Calculated properties

[DFT (r2SCAN)] ZrTiO₄ [Pc], neutral O vacancy (site 3 of 4), cell size N_atoms = 24: mean outward shift of the defect site's first shell of neighbours = 0.017 Å, largest shift of a host atom = 0.201 Å
[DFT (PBE)] LaNi2As2 [P4/nmm], (100) surface, 4.2 Å film (remark: doubtful: it includes the strain energy of another functional's geometry): surface energy = 0.8 J/m²